Calculated properties

| Formula | Space group | Theory | Calculated E$_g$ [eV] |
|---|---|---|---|
| SrCu$_2$Te$_2$ | #139 | HSE12s+SOC | 1.07 |
| NiAl$_2$ | #164 | SG4 | 0.00 |